Crystal & Space group & Case & Theory & Remark & Result \\
\hline
cubic SnTi$_{3}$ & #221 & +2.4% biaxial strain in the (110) plane & DFT (r2SCAN) & - & density of electronic states g(E) within roughly 0.2 eV on either side of the Fermi level 1.277 states/eV per atom; Fermi-surface average of v$_{F}$ 1.816 10⁵ m/s; strain energy 15.73 meV per atom; average in-plane stress (tensile positive) 5.586 GPa \\
cubic AlBaBr$_{6}$ & #225 & on the lattice of CaAlBr6 & DFT (LDA) & - & density of electronic states g(E) within roughly 0.2 eV on either side of the Fermi level 0.866 states/eV per atom \\
tetragonal SSiU & #129 & +2.4% biaxial strain in the (001) plane & LDA (VWN) & - & density of electronic states g(E) within roughly 0.2 eV on either side of the Fermi level 1.808 states/eV per atom; spin polarization near the Fermi level 65.80 %; maximum site-projected spin moment 1.451 Bohr magnetons \\
rhombohedral F$_{6}$InTi & #148 & - & DFT (r2SCAN) & - & density of electronic states g(E) within roughly 0.2 eV on either side of the Fermi level 0.639 states/eV per atom; spin polarization near the Fermi level 100 %; maximum site-projected spin moment 0.778 Bohr magnetons \\
orthorhombic SSn$_{3}$ & #25 & - & DFT (r2SCAN) & doubtful & density of electronic states g(E) within roughly 0.2 eV on either side of the Fermi level 0.336 states/eV per atom; Fermi-surface average of v$_{F}$ 8.226 10⁵ m/s \\
VZn5Ag2 & I4/mmm & - & hybrid DFT (HSE06) & - & density of electronic states g(E) within roughly 0.2 eV on either side of the Fermi level 0.285 states/eV per atom; spin polarization near the Fermi level -43.53 %; maximum site-projected spin moment 1.832 Bohr magnetons \\
Heusler AlCo$_{2}$Zr & - & - & DFT (LDA) & - & density of electronic states g(E) within roughly 0.2 eV on either side of the Fermi level 0.965 states/eV per atom; Fermi-surface average of v$_{F}$ 2.383 10⁵ m/s; maximum site-projected spin moment 0.000 Bohr magnetons; spin polarization near the Fermi level 14.35 % \\
TiVO3 & Pm-3m & - & PBEsol+U & not the ground state & density of electronic states g(E) within roughly 0.2 eV on either side of the Fermi level 0.235 states/eV per atom; spin polarization near the Fermi level 99.27 %; maximum site-projected spin moment 1.623 Bohr magnetons \\
tetragonal Se$_{4}$V$_{5}$ & #87 & on the lattice of Ta5Se4 & hybrid DFT (HSE06) & doubtful: this method may have relaxed the cell to another structure than the given one & density of electronic states g(E) within roughly 0.2 eV on either side of the Fermi level 0.597 states/eV per atom \\
orthorhombic Ga$_{2}$O$_{2}$ScY$_{5}$ & #38 & +3% shear strain between [010] and [100] & GAM & - & density of electronic states g(E) within roughly 0.2 eV on either side of the Fermi level 0.766 states/eV per atom \\
monoclinic Ni$_{3}$Si$_{4}$ & #12 & - & DFT (LDA) & - & density of electronic states g(E) within roughly 0.2 eV on either side of the Fermi level 0.332 states/eV per atom \\
hexagonal SbTa$_{5}$ & #189 & - & HISS+SOC & - & density of electronic states g(E) within roughly 0.2 eV on either side of the Fermi level 0.825 states/eV per atom \\
rocksalt cadmium selenide & - & -0.75% uniaxial strain along [001] & MS2 & - & density of electronic states g(E) within roughly 0.2 eV on either side of the Fermi level 0.227 states/eV per atom; Fermi-surface average of v$_{F}$ 3.455 10⁵ m/s; strain energy 0.402 meV per atom; σ (uniaxial, tension positive) -0.749 GPa \\
T′-lanthanum cuprate & - & +1.6% biaxial strain in the (100) plane, other dimensions held & optB88-vdW & - & density of electronic states g(E) within roughly 0.2 eV on either side of the Fermi level 0.160 states/eV per atom \\
HfZrTaSe6 & P3m1 & - & r2SCAN+rVV10 & - & density of electronic states g(E) within roughly 0.2 eV on either side of the Fermi level 0.310 states/eV per atom \\
Cr6IrRh & Pm-3 & -1% biaxial strain in the (001) plane & DFT-PBEsol & - & density of electronic states g(E) within roughly 0.2 eV on either side of the Fermi level 1.499 states/eV per atom; strain energy 4.076 meV per atom; average in-plane stress (tensile positive) -5.482 GPa \\
tetragonal yttrium dicarbide & #139 & -2% uniaxial strain along [110] & TM & - & density of electronic states g(E) within roughly 0.2 eV on either side of the Fermi level 0.256 states/eV per atom; Fermi-surface average of v$_{F}$ 9.199 10⁵ m/s \\
monoclinic Co$_{2}$Nb$_{3}$Si$_{4}$Ti & #5 & - & DFT-PBEsol & - & density of electronic states g(E) within roughly 0.2 eV on either side of the Fermi level 0.714 states/eV per atom; G$_{Hill}$ 128.7 GPa; aggregate Young's modulus Y (VRH) 320.9 GPa; Poisson's ratio (Voigt–Reuss–Hill average) 0.246; polycrystalline longitudinal sound velocity 7.550 km/s; speed of sound (shear waves, polycrystal) 4.379 km/s \\
tetragonal Al$_{4}$Co$_{3}$Cu & #123 & +2.4% uniaxial strain along [100] & DFT (r2SCAN) & - & density of electronic states g(E) within roughly 0.2 eV on either side of the Fermi level 0.409 states/eV per atom; strain energy 4.557 meV per atom; σ (uniaxial, tension positive) 4.901 GPa \\
LaIrAg & Imma & on the lattice of LaIrCu & HISS+SOC & - & density of electronic states g(E) within roughly 0.2 eV on either side of the Fermi level 0.255 states/eV per atom \\
trigonal C$_{5}$NbSi$_{3}$Ti & #156 & - & DFT-PBEsol & - & density of electronic states g(E) within roughly 0.2 eV on either side of the Fermi level 0.321 states/eV per atom \\
tetragonal Co$_{5}$Fe$_{2}$MnPt$_{2}$ & #123 & - & BEEF-vdW & - & density of electronic states g(E) within roughly 0.2 eV on either side of the Fermi level 0.857 states/eV per atom; spin polarization near the Fermi level -55.65 %; maximum site-projected spin moment 3.287 Bohr magnetons \\
Ni4SiGe3 & Pm & +1.5% biaxial strain in the (010) plane & revTPSS & - & density of electronic states g(E) within roughly 0.2 eV on either side of the Fermi level 0.296 states/eV per atom \\
Ni5Si & P-62m & - & AM05 & - & density of electronic states g(E) within roughly 0.2 eV on either side of the Fermi level 1.239 states/eV per atom \\
SrMgPd4Sn2 & R-3m & - & DFT-PBEsol & - & density of electronic states g(E) within roughly 0.2 eV on either side of the Fermi level 0.448 states/eV per atom \\
monoclinic AgCu$_{4}$NiSn$_{2}$ & #6 & +1% biaxial strain in the (010) plane & r2SCAN+rVV10 & - & density of electronic states g(E) within roughly 0.2 eV on either side of the Fermi level 0.374 states/eV per atom \\
tetragonal MnTiW$_{2}$ & #129 & -1.2% biaxial strain in the (001) plane & LAK & - & density of electronic states g(E) within roughly 0.2 eV on either side of the Fermi level 0.505 states/eV per atom; strain energy 5.114 meV per atom; average in-plane stress (tensile positive) -5.230 GPa \\
monoclinic Ag$_{2}$Ca$_{2}$PbSn$_{3}$ & #8 & at 0.5 GPa & AM05 & - & density of electronic states g(E) within roughly 0.2 eV on either side of the Fermi level 0.347 states/eV per atom \\
trigonal Al$_{3}$Pt$_{2}$ & #164 & -1% uniaxial strain along [11-20] & hybrid DFT (HSE06) & - & density of electronic states g(E) within roughly 0.2 eV on either side of the Fermi level 0.147 states/eV per atom \\
orthorhombic Ge$_{2}$PdPt & #31 & +1.5% biaxial strain in the (001) plane, other dimensions held & rev-vdW-DF2 & - & density of electronic states g(E) within roughly 0.2 eV on either side of the Fermi level 0.279 states/eV per atom \\
tetragonal AlC$_{2}$Nb & #123 & - & DFT-PBEsol & - & density of electronic states g(E) within roughly 0.2 eV on either side of the Fermi level 0.240 states/eV per atom; Fermi-surface average of v$_{F}$ 4.802 10⁵ m/s \\
monoclinic CrFe$_{2}$P$_{4}$Ru & #6 & - & DFT (r2SCAN) & doubtful & density of electronic states g(E) within roughly 0.2 eV on either side of the Fermi level 0.273 states/eV per atom; spin polarization near the Fermi level -46.94 % \\